trigonal GaAl5N3As3 [P3m1]; DFT (PBEsol); c33 207.7 GPa; c44 41.98 GPa; Poisson's ratio (Hill) 0.315; estimated Vickers hardness (empirical correlation) 6.611 GPa; polycrystalline longitudinal sound velocity 6.292 km s⁻¹; transverse sound velocity v_t of the polycrystalline aggregate 3.270 km s⁻¹
tetragonal CuAu2Zn [P4/mmm]; DFT (PBEsol); bulk elastic modulus 158 GPa
tetragonal Ca3Ga2O6 [I4/mmm]; MACE-MPA-0 (machine-learned potential); G_VRH 45.14 GPa; Young's modulus (Voigt–Reuss–Hill average) 120.9 GPa; c11 167.3 GPa; c12 153.1 GPa; c13 61.28 GPa; c33 239.5 GPa
CsKAgSb [P21/m], -3.6% biaxial strain in the (001) plane, other dimensions held; MACE-MPA-0 (machine-learned potential); energy relative to the unstrained structure 11.65 meV/atom; mean in-plane normal stress in the tension-positive convention -1.389 GPa